At the HSE level, an In-on-Ga substitution neighboring a Fe-on-Ga substitution in wurtzite GaN (P6₃mc) (Q = 0, S = 5/2, point group ~Cs) shows an integrated spin density summed over all Fe sites of 4.13 electrons, an integrated spin density summed over all Ga sites of 0.10 electrons, an integrated spin density summed over all In sites of 0.01 electrons and an integrated spin density summed over all N sites of 0.76 electrons.